Q: What does r2SCAN meta-GGA give for Ti3Cu4Al2 in P-3m1?
A: The C11 is 250 GPa, the C12 is 99.0 GPa, the C13 is 67.7 GPa, the C33 is 288 GPa, the C44 is 53.6 GPa and the C14 is -28.9 GPa.

Q: What does r2SCAN meta-GGA give for La2Ni5Ir5 in Pmmm?
A: The C44 is 69.6 GPa, the C55 is 90.0 GPa and the C66 is 89.7 GPa.